DFT results

## RuGeSi (space group P4/nmm), (001) surface, 21.5 Å film
PBEsol results
surface energy: 1.2 J/m2

## rhombohedral rubidium samarium selenide (RbSmSe2) (space group R-3m, No. 166), (11-20) face, 4.3 Å film
SevenNet-0 (machine-learned potential) results
surface energy: 0.4 J/m2

## tetragonal yttrium bismuth selenide (Y5Bi4Se) (space group I4/m, No. 87), (100) face, 9.7 Å film
vdW-DF-cx results
remark: doubtful: it includes the strain energy of another functional's geometry
surface energy: 1.0 J/m2

## rhombohedral intermetallic La4In3(10-10) surface (space group R-3, No. 148), 8.4 Å film
PBEsol results
surface energy: 0.9 J/m2

## beta-SbO2 (space group C2/c), (001) surface, 6.5 Å film
PET-OMat-S (machine-learned potential) results
surface energy: 1.0 J/m2

## LaRhGa (space group P4/nmm), (100) surface, 8.6 Å film
WC results
remark: doubtful: it includes the strain energy of another functional's geometry
surface energy: 1.2 J/m2

## monoclinic As5BiY6(010) surface (space group C2/m, No. 12), 12.4 Å film
MACE-MPA-0 (machine-learned potential) results
surface energy: 1.4 J/m2

## Ag8Al (space group I4/mmm), (100) surface, 12.8 Å film
HISS results
remark: doubtful: it includes the strain energy of another functional's geometry
surface energy: 1.0 J/m2

## cubic intermetallic Ba2Sr6Au(111) surface (space group Fm-3m, No. 225), 14.1 Å film
HSE06 results
remark: doubtful: it includes the strain energy of another functional's geometry
surface energy: 0.3 J/m2

## tetragonal intermetallic TiAu4(100) surface (space group I4/m, No. 87), 9.7 Å film
PET-MAD-S 1.6 (machine-learned potential) results
surface energy: 1.6 J/m2

## tetragonal NbAsO5 (niobyl arsenate) (space group P4/n, No. 85), (100) face, 13.2 Å film
optB86b-vdW results
remark: doubtful: it includes the strain energy of another functional's geometry
surface energy: 1.2 J/m2

## orthorhombic In2STe(110) surface (space group Pmn2_1, No. 31), 12.5 Å film
PBEsol results
surface energy: 0.2 J/m2

## monoclinic intermetallic Pd8AgZn2(100) surface (space group C2/m, No. 12), 6.5 Å film
PET-OMAD-S (machine-learned potential) results
surface energy: 1.8 J/m2

## hexagonal intermetallic ScTi2Zn6(10-10) surface (space group P6/mmm, No. 191), 12.7 Å film
PBEsol results
surface energy: 1.8 J/m2

## orthorhombic intermetallic TaPt2(110) surface (space group Immm, No. 71), 11.4 Å film
HSE06 results
remark: doubtful: it includes the strain energy of another functional's geometry
surface energy: 1.8 J/m2

## orthorhombic intermetallic BaPdZn2(001) surface (space group Cmcm, No. 63), 11.3 Å film
r2SCAN-L results
remark: doubtful: it includes the strain energy of another functional's geometry
surface energy: 0.7 J/m2

## ω-titanium(10-11) surface, 11.4 Å film
SG4 results
remark: doubtful: it includes the strain energy of another functional's geometry
surface energy: 2.3 J/m2
measured: Ti (P63/mmc): mean surface energy 1.7 J/m²

## monoclinic scandium hafnium carbide (ScHf5C6) (space group C2/m, No. 12), (010) face, 14.7 Å film
PET-OMat-S (machine-learned potential) results
surface energy: 3.3 J/m2

## tetragonal intermetallic BaIrPtGa2(100) surface (space group P4/nmm, No. 129), 10.9 Å film
PBEsol results
surface energy: 1.1 J/m2

## Hf4FeSi (space group P4/mcc), (101) surface, 8.2 Å film
r2SCAN+rVV10 results
surface energy: 2.3 J/m2

## rhombohedral cadmium zinc sulfide (Cd4ZnS5) (space group R3m, No. 160), (11-20) face, 8.1 Å film
LDA results
remark: doubtful: it includes the strain energy of another functional's geometry
surface energy: 0.5 J/m2

## hexagonal yttrium niobium boride (YNb2B6) (space group P6/mmm, No. 191), (10-10) face, 9.4 Å film
PBEsol results
surface energy: 4.0 J/m2

## monoclinic Al4AsPSb2(010) surface (space group Cm, No. 8), 6.2 Å film
HSE06 results
surface energy: 0.7 J/m2

## Ag2CuSnSe4 (space group I-4), (100) surface, 8.8 Å film
GAM results
remark: doubtful: it includes the strain energy of another functional's geometry
surface energy: 0.4 J/m2